Computed values

formula; symmetry; theory; average volume per atom [Å³/atom]
Cd3HgMg4S2Se6; Cm; r2SCAN meta-GGA; 26.7
MoFe2Pt3; P4/mmm; DFT (PBEsol); 13.9
MgCd3HgSeTe4; Cm; MACE-MPA-0+D3(BJ) (machine-learned potential); 33.6
Zn3HgSe2Te2; Cm; DFT (PBEsol); 26.6